NbMoB2 in Amm2; r2SCAN; magnetic moment: 0.00 μB per atom
TiO2 in Pmmn; DD-r2SCANH; lowest direct band-to-band transition energy minus band gap in DD-r2SCANH: 0.04 eV